{"compound": "WMo2VTe8", "space_group": "P3m1", "system": "neutral interstitial Te (Te_i), supercell size: 36 atoms, reference: pure elements", "method": "r2SCAN+rVV10", "remark": "doubtful: the cells may differ in a second way, such as a distortion that only some of them made, so their differences needn't come from the stated change", "defect formation energy [eV]": 1.84}
{"compound": "Ta2Rh5Ni", "space_group": "Pbam", "method": "r2SCAN+rVV10", "density of states within about 0.4 eV of the Fermi level [states/eV per atom]": 0.606}
{"compound": "Al2SiSe", "space_group": "I-42d", "method": "WC", "hole mass (harmonic mean over directions) [m_e]": 0.565, "shear modulus (Hill average) [GPa]": 30.69, "Young's modulus (Hill average) [GPa]": 79.11, "elastic constant C11 [GPa]": 88.12, "elastic constant C12 [GPa]": 51.45, "elastic constant C13 [GPa]": 47.45}
{"compound": "TiPtSe4", "system": "In-on-Ti substitution (InTi) in a sheet, 1 out of 6", "method": "DFT (PBEsol)", "substitution energy [eV]": 3.06}
{"compound": "CaMgSc2Zn4(10-10) slab", "space_group": "R-3m", "system": "d_slab = 6.8 Å", "method": "DFT (PBEsol)", "density of states within about 0.2 eV of the Fermi level [states/eV per atom]": 0.663}
{"compound": "CoCu2Al4", "space_group": "Cm", "method": "hybrid DFT (HSE06)", "remark": "doubtful: it includes the strain energy of another functional's geometry", "energy of formation [eV/atom]": -0.13}
{"compound": "FePt4", "space_group": "I4/m", "method": "HISS", "remark": "doubtful: the cells may be in different spin or electronic states, so their differences needn't come from the stated change", "net moment [μB/atom]": 1.05}
{"compound": "LiVSi2O6 pyroxene(110) slab", "system": "d_slab = 12.5 Å", "method": "DFT (PBEsol)", "net moment [μB/atom]": 0.20}